DFT results

Crystal; Space group; Theory; Result
CaRuGe; No. 129; PBEsol, fully quasi-harmonic; average linear CTE at 300 K from full quasi-harmonic PBEsol calculations 9.7 ×10⁻⁶ K⁻¹
Zr4Rh4Si7; I4/mmm; DFT (PBEsol); "average linear CTE at 300 K from full quasi-harmonic PBEsol calculations 8.1 ×10⁻⁶ K⁻¹; absolute ratio of negative- to positive-Grüneisen mode contributions to thermal expansion at 300 K (PBEsol) 2 %"